Calculations on the (10-10) surface of Ti2Al in P-62m (13.0 Å film) with DFT-HSE06 yield a workfunction of 3.48 eV.